{"compound": "substrate-free HfO₂ film with a thickness of 5 cation layers, cut parallel to the (111) plane of the polar Pca21 crystal", "system": "c as the polar axis, negative surface decorated with H⁺ and positive surface with OH⁻, 1 of each per 1×2 cell of area 90 Å²", "method": "r2SCAN on r2SCAN+rVV10 geometries", "remark": "not checked against measurements; sensitive to the arrangement of H", "vacuum level at the polarization's positive face minus that at its negative face [eV]": -0.92}
{"compound": "substrate-free ZrO₂ film with a thickness of 8 cation layers, cut parallel to the (001) plane of the polar Pca21 crystal", "system": "c as the polar axis, uptake of 2 H₂O per surface plus transfer of 1 H⁺ from the positive to the negative surface, cell area 27 Å²", "method": "HSE06 on r2SCAN+rVV10 geometries", "remark": "not checked against measurements; sensitive to the arrangement of H", "vacuum level at the polarization's positive face minus that at its negative face [eV]": 0.82}
{"compound": "a free-standing (001) film of 12 cation layers cut from polar orthorhombic (Pca21) Hf0.5Zr0.5O2", "system": "polar axis c, Hf and Zr in alternate planes, with 1 × (OH⁻ added on the positive face and H⁺ added on the negative face) per 26 Å² cell", "method": "LDA on r2SCAN+rVV10 geometries", "remark": "not checked against measurements; sensitive to the arrangement of H", "vacuum level at the polarization's positive face minus that at its negative face [eV]": 0.54}
{"compound": "unsupported (0001) nanosheet of 10 cation layers taken from the wurtzite polymorph of ZnO (P6_3mc)", "system": "bare surfaces", "method": "r2SCAN+rVV10", "remark": "not checked against measurements; the relaxation didn't fully converge; unsure, as the film's gap is nearly or fully closed in r2SCAN+rVV10", "vacuum level at the polarization's positive face minus that at its negative face [eV]": -3.43}
{"compound": "unsupported (0001) nanosheet of 2 cation layers taken from the wurtzite polymorph of GaN (P6_3mc)", "system": "2×2 supercell, 3 OH⁻ adsorbed on the positive surface and as many H⁺ on the negative surface per 35 Å² cell", "method": "r2SCAN on r2SCAN+rVV10 geometries", "remark": "not checked against measurements; sensitive to the arrangement of H", "vacuum level at the polarization's positive face minus that at its negative face [eV]": 2.35}
{"compound": "a free-standing (0001) film of 6 cation layers cut from wurtzite (P63mc) AlN", "system": "2×2 cell, with 2 × (NH2⁻ added on the positive face and H⁺ added on the negative face) per 33 Å² cell", "method": "r2SCAN on r2SCAN+rVV10 geometries", "remark": "not checked against measurements; unsure, as the film's gap is nearly or fully closed in r2SCAN+rVV10; sensitive to the arrangement of H", "vacuum level at the polarization's positive face minus that at its negative face [eV]": -3.75}